DFT results

Crystal & System & Theory & Remark & ¹⁷O quadrupolar coupling constant C_Q [MHz] \\
\hline
a-InGaZnO₄ model prepared by cooling at 3 K/ps & O atom (bonded to 1 In and 3 Zn; 2.88 Å from the defect) at an O vacancy holding one H (charge +1; as H on metal; the missing O was bonded to 3 Ga; nearest metals Ga at 1.6 Å, Ga at 2.1 Å, Ga at 2.7 Å, Ga at 2.8 Å and In at 3.3 Å) & HSE06 on r²SCAN geometries & such values missed their lab check; a learned potential made the glass; includes a lasting rearrangement of the glass & 1.76 \\